DFT results

transition-state theory on HSE06-D3(BJ)//r2SCAN+rVV10 gives the reaction Si-H* + GeBr4 → Si-GeBr3* + HBr (ligand exchange on a hydrogen-ended surface) on Si(100)-(2×1), with one H on each dimer atom (1.18 nm² cell) (remark: not checked against measurements) a base-10 logarithm of the forward reaction rate constant (s⁻¹) from the adsorbed complex at 300 °C of 0.6 and a base-10 logarithm of the forward reaction rate constant (s⁻¹) from the adsorbed complex at 400 °C of 2.6.
transition-state theory on RPBE//r2SCAN+rVV10 gives the reaction OMe* → O* + CH3* (ligand's decomposition on a metal; following MeOH → OMe* + H) on clean Co(0001) (periodic surface cell, 0.84 nm²) (remark: not checked against measurements) a log10 k (k in s⁻¹) at 100 °C of -5.1, a log10 k (k in s⁻¹) at 200 °C of -1.2, a log10 k (k in s⁻¹) at 300 °C of 1.3 and a log10 k (k in s⁻¹) at 400 °C of 3.1.